Computed values

| formula | space group | case | method | remark | result |
|---|---|---|---|---|---|
| tetragonal Pd₉CuIn₂ | P4/mmm | - | WC | - | DOS near E_F (about ±0.4 eV) 0.837 states/eV per atom |
| Ba4Cd4P4Br3Cl | R3m | - | rev-vdW-DF2 | - | cell volume per atom 30 Å3/atom |
| monoclinic Mg₃ScZr₂ | C2/m | neutral magnesium vacancy (next to 8 Mg, 2 Sc and 2 Zr), 36-atom cell, from the pure elements | DFT-r2SCAN | - | ΔE_f 1.5 eV |
| tetragonal NbOBr₃ | P-42₁m | neutral bromine vacancy (1-fold site), 40-atom cell, from the pure elements | HSE06+D3(BJ) | doubtful: it includes the strain energy of another functional's geometry | ΔE_f 2.3 eV |
| tetragonal Mg₄GaSn(1 0 1) slab | P4/mmm | 7.6 Å film | DFT-HSE06 | doubtful: it includes the strain energy of another functional's geometry | surface energy 0.6 J/m^2 |
| orthorhombic SrBiAs(0 0 1) slab | Cmcm | 4.3 Å film | HSE12 | doubtful: it includes the strain energy of another functional's geometry | surface energy 0.5 J/m^2 |
| M-type LuTaO4 | C2/c | Cd substituting for Lu, 1 in 4 | DFT-r2SCAN | - | unit cell dimension a 6.976 Å; lattice parameter b 10.87 Å; unit-cell edge length c 5.043 Å; average distance from the dopant site to its 8 nearest neighbors 2.399 Å; per-atom volume change ΔV/V_0 0.921 % |
| tetragonal Ta₃Al₂(1 0 0) slab | P4/mbm | 17.3 Å film | DFT (LDA) | - | work function φ 4.5 eV |
| rhombohedral In₄N₂PAs | R3m | substitutional carbon on the nitrogen site (site 2 of 2), 1 in 8 | r2SCAN+SOC | - | DOS near E_F (about ±0.4 eV) 0.109 states/eV per atom |
| trigonal CdHg₅Te₆ | P3m1 | neutral mercury vacancy (site 1 of 5), 36-atom cell | DFT-HSE06 | - | calculated largest energy gap near the Fermi level 0.238 eV; calculated energy separation between the highest filled and lowest empty states 0.000 eV |
| 1T-VSe₂ | - | - | r2SCAN+D3(BJ) | - | net magnetic moment μ 0.4 μB/atom |
| BeSnSb₂ | - | (110) surface slab, about 11 Å thick (on the ordered crystal's own axes) | optB86b-vdW | - | work function φ 4.7 eV |
| rhombohedral LiSnAs(10-11) slab | R-3m | 3.6 Å film | DFT-r2SCAN | doubtful: it includes the strain energy of another functional's geometry | surface energy 0.4 J/m^2 |
| PdAu2In | I-4m2 | (100) surface, 10.3 Å film | r2SCAN+D3(BJ) | doubtful | DOS near E_F (about ±0.2 eV) 0.428 states/eV per atom |
| orthorhombic Y₂Ir₄NiGa₃ | C222 | - | r2SCAN+SOC | - | DOS near E_F (about ±0.4 eV) 0.629 states/eV per atom |
| Hf2Pt2InSb | I-42d | - | vdW-DF-cx | - | directionally averaged hole effective mass (harmonic mean) 0.498 m_e |